Calculated properties

•N≡Si2Ga dangling bond with an added F, near the interface of Si3N4 on polar-face GaN, amorphous Si3N4 on GaN(0001) (Ga face), interface no. 1, 1.1 Å from the interface into the Si3N4 / TASK (remark: one site in one model; one charge is only metastable; the glass itself may hold the carrier; a lower structure may be missing; a nearby site is lower; a lower state of another sort isn't counted; the defect moves or rebonds away from this site; the carrier is trapped on other atoms nearby; the same calculation in HSE06 missed its lab check) / Et − Ev (+1/0), GaN -0.26 eV
oxygen vacancy near the Al2O3/GaN(0001) interface, amorphous Al2O3 on GaN(000-1) (N face), interface no. 2, 1.1 Å from the interface into the Al2O3 / TASK (remark: one site in one model; the defect moves or rebonds away from this site; a lower structure may be missing; the same calculation in HSE06 missed its lab check) / Et − Ev (+2/0), GaN 2.67 eV
interstitial H near the interface of pseudomorphic Al0.5Ga0.5N on GaN(0001), 2.6 Å into the Al0.5Ga0.5N from interface 2, the N face, (000-1), of GaN against Al0.5Ga0.5N, bonded to 1 Ga + 1 N at charge +1, bonded to 1 Al + 2 Ga at charge -1 / HISS (remark: one site in one model; a metastable level in HSE06; the same calculation in HSE06 missed its lab check) / Et − Ev (0/-1), GaN 2.14 eV
a Ga vacancy near the interface of Al2SiO5 on GaN(0001), 0.8 Å into the GaN from interface 1, the Ga face, (0001), of GaN against Al2SiO5, at a site bonded to 3 N + 1 O / TASK (remark: one site in one model; a metastable level in HSE06; the defect moves or rebonds away from this site; includes a wider rearrangement of the stack; not converged with the cell's size; a broken-symmetry spin state; the same calculation in HSE06 missed its lab check) / Et − Ev (+3/0), GaN 0.81 eV
Ga vacancy point defect near the junction of GaN(0001) and Al0.25Ga0.75N lattice-coherent with it in the plane, interface 1: Ga-polar GaN(0001) against Al0.25Ga0.75N, site 3.6 Å into GaN with 4 N neighbours / HISS (remark: one site in one model; a metastable level in HSE06; the defect moves or rebonds away from this site; the same calculation in HSE06 missed its lab check) / Et − Ev (+3/+2), GaN 1.57 eV
Ga dangling bond (backed by three N) with Si in place of the Ga near the interface of HfO2 on GaN(0001), distance from interface 1 0.7 Å, within GaN, (0001) Ga-face in contact with HfO2 / HISS (remark: one site in one model; the same calculation in HSE06 missed its lab check) / Et − Ev (+2/+1), GaN 2.39 eV / Et − Ev (+1/0), GaN 3.23 eV
V_O carrying 2 extra H atoms near the SiO2 interface with the polar faces of GaN, amorphous SiO2 on GaN(000-1) (N face), interface no. 2, 1.4 Å from the interface into the SiO2 / HISS (remark: one site in one model; a metastable level in HSE06; the passivant doesn't stay bonded at the defect; the defect moves or rebonds away from this site; a nearby site is lower; a lower state of another sort isn't counted; includes a wider rearrangement of the stack; the same calculation in HSE06 missed its lab check) / Et − Ev (+4/+3), GaN 1.39 eV